formula, system, functional, slab HOMO energy vs. vacuum before reaction [eV], vacuum-aligned lowest empty level of the slab before the surface reaction [eV], post-reaction HOMO level of the slab relative to E_vac (any gaseous by-product removed) [eV], vacuum-referenced LUMO level of the slab after the step and desorption of any gaseous product [eV]
low-cristobalite SiO2(101) carrying 4.9 single (Q³) SiOH groups per 100 Å², "reaction O-SiCl3* + N2H4 → O-SiCl2(NHNH2)* + HCl (co-reactant's ligand exchange; following O-H* + SiCl4 → O-SiCl3* + HCl; the grafted Si is bonded to one O of the surface), 1.63 nm² cell", r²SCAN+rVV10, -8.24, -1.61, -6.78, -1.37